{"formula": "non-crystalline InGaZnO4", "case": "H atom (neighbours Ga at 1.57 Å (which has 4 O); nearest O at 2.39 and 2.56 Å) at interstitial H (charge -1; as H on metal; nearest metals Ga at 1.6 Å, In at 2.5 Å, In at 2.8 Å, In at 3.1 Å and Ga at 3.2 Å)", "xc": "HSE06 on r²SCAN geometries", "remark": "such values missed their lab check, which had only other elements; a learned potential made the glass; usually not the lowest form at this charge", "²H quadrupole coupling constant C_Q [MHz]": 0.071, "electric-field-gradient (EFG) asymmetry η": 0.02}